DFT results

According to vdW-DF-C09, Pb4SSe2Te (R3m) (-1.5% biaxial strain in the (11-20) plane) has an E(ε) − E(0) of 4.189 meV per atom and a ⟨σ∥⟩ (tension positive) of -1.561 GPa.
At the HISS+SOC level, Ta2P3 (P-6m2) shows a N(E) within ~0.2 eV of EF of 0.428 states/eV per atom.
According to PET-OMAD-S (machine-learned potential), Pb2Hg4Se3S3 (P1) (+1% (001) biaxial strain) has an E(ε) − E(0) of 0.209 meV per atom and a ⟨σ∥⟩ (tension positive) of 0.111 GPa.
According to optB88-vdW, AuCu2Zn (Pmmm) (remark: doubtful: the average over energy may be far from the value at the Fermi level itself, and can even change the other way) has a N(E) within ~0.2 eV of EF of 0.288 states/eV per atom.
At the MACE-MPA-0 (machine-learned potential) level, W2InGaO8 (Imm2) (under 6 GPa) (remark: without LO-TO splitting) shows an ω_max(Γ) of 754 cm⁻¹.
According to SevenNet-l3i5+D3(BJ) (machine-learned potential), rhombohedral dibismuth tritelluride ([11-20] axis strained uniaxially by +3%) has an E(ε) − E(0) of 2.941 meV per atom and a uniaxial stress σ (positive in tension) of 0.933 GPa.
At the PBEsol level, Sr2CdO3 (I4/mmm) (remark: without LO-TO splitting) shows an ω_max(Γ) of 482 cm⁻¹.
According to r2SCAN, LuSbTe (I4/mmm) has an elastic stiffness coefficient c44 of 26.69 GPa, a ν_VRH of 0.273, a longitudinal sound velocity vl (polycrystalline) of 3.662 km/s, a transverse sound velocity vt of the polycrystalline aggregate of 2.046 km/s and a Debye temperature derived from elastic moduli of 225.0 K.
According to r2SCAN, orthorhombic ruthenium diboride has a ΔEf of -0.31 eV atom⁻¹.
According to HSE06, MgBe5S2Te4 (P3m1) (-1.5% uniaxial strain along [0001]) has a cell parameter a of 3.901 Å, a unit-cell edge length c of 19.08 Å, a density of 4.253 g/cm³, an avg. NN distance rNN of 2.299 Å, a d_min(Te–first shell) of 2.387 Å and a distance from Te to its farthest first-shell neighbor of 2.635 Å.
According to TASK, NaLiBe2As2 (P-3m1) (remark: doubtful) has an electron effective mass m* of 0.65 m_e.
According to r2SCAN, BaSrRhGe (R3m) has a ΔEf of -0.57 eV atom⁻¹.
According to MACE-MPA-0 (machine-learned potential), Ba2GaTaO6 (Fm-3m) has a longitudinal sound velocity vl (polycrystalline) of 5.734 km/s, a transverse sound velocity vt of the polycrystalline aggregate of 3.209 km/s and a Debye temperature derived from elastic moduli of 445.9 K.
According to HSE06, ZrNbN2 (Pmma) has a minimum optical phonon frequency ω_min at the Γ point (imaginary modes negative) of 145.0 cm⁻¹.
According to evGW0@r²SCAN, Mg4Te3Se (Pm-3m) has a calculated band gap of 1.51 eV.
At the HSE12s+SOC level, Ta2ZnGa3 (R-3m) shows a calculated band gap of 0.00 eV.
At the SevenNet-0+D3(BJ) (machine-learned potential) level, LuScS2F2 (Imma) shows a cell volume per atom of 14.3 Å3/atom.
According to r2SCAN, Sr2ScIn3O8 (Cm) has a ΔEf of -2.55 eV atom⁻¹.
At the LAK level, Cs2KTl3I6 (Cm) (remark: doubtful: it includes the strain energy of another functional's geometry) shows a mixing energy relative to KTlI2 and CsTlI2 in the R3m structure of 4.253 meV per atom.
According to HSE06+D3(BJ), Ge2S3Se (P-3m1) has a ΔEf of -0.35 eV atom⁻¹.
At the HSE06 level, Ag2HgGeTe2S2 (C2) shows a ΔEf of -0.24 eV atom⁻¹.
At the LDA level, CdY2ScC (P4/mmm) shows a N(E) within ~0.2 eV of EF of 0.861 states/eV per atom.
At the PBEsol level, Mg2Cu3Bi (R-3m) shows an elastic stiffness coefficient c33 of 59.74 GPa, an elastic stiffness coefficient c44 of 25.37 GPa, a ν_VRH of 0.322, a longitudinal sound velocity vl (polycrystalline) of 3.807 km/s, a transverse sound velocity vt of the polycrystalline aggregate of 1.950 km/s and a Debye temperature derived from elastic moduli of 249.5 K.
At the r2SCAN level, MgCdSi2Sb3P (P1) shows a mean bond length at the Sb site for 4-fold coordination of 2.700 Å.
At the HSE06 level, TiVSeTe3 (P3m1) (remark: doubtful: it includes the strain energy of another functional's geometry) shows a ΔEf of -0.68 eV atom⁻¹.
At the rigid-ion Morse (force field) level, cubic perovskite calcium metastannate (Pm-3m) shows a minimum optical phonon frequency ω_min at the Γ point (imaginary modes negative) of -37.83 cm⁻¹.
According to vdW-DF3-opt1, Au2In (Cmcm) has a ΔEf of -0.11 eV atom⁻¹.
According to r²SCAN+rVV10, Fe5MoGe2 (P-4m2) (remark: doubtful: it includes the strain energy of another functional's geometry) has a mixing energy relative to Fe3Ge and Mo3Ge in the Pm-3n structure of 142.3 meV per atom.
At the r2SCAN level, MnCo5Sb (P4/mmm) (remark: doubtful: it relaxed to a cell whose proportions differ from the given one's by over 8%; without LO-TO splitting) shows an ω_max(Γ) of 299 cm⁻¹.
At the PBEsol level, Ba2PtCu (R3m) shows a N(E) within ~0.2 eV of EF of 0.920 states/eV per atom, a mean Fermi velocity ⟨vF⟩ of 3.026 10⁵ m/s, an arithmetic mean of the Voigt and Reuss shear moduli of 7.53 GPa, a polycrystalline Young's modulus (Hill) of 20.08 GPa, an elastic stiffness coefficient c11 of 54.84 GPa and an elastic stiffness coefficient c12 of 25.70 GPa.
At the PET-OMat-S (machine-learned potential) level, Al2AsSb (C222) shows a Debye temperature derived from elastic moduli of 325.3 K.
According to PBEsol, SrAu2AlSn (Imm2) has a B0 of 70 GPa.